DFT results

According to HSE, Si on C's site near the interface of nitrided SiO2 on the polar faces of 4H-SiC (6.4 Å into the 4H-SiC from interface 1, the Si face, (0001), of 4H-SiC against nitrided SiO2, at a site bonded to 4 Si) (remark: one site in one model; shallow levels aren't counted) has a q(E_F = E_VBM), 4H-SiC of 1 e and a q at E_F = E_CBM (4H-SiC) of 0.00 e.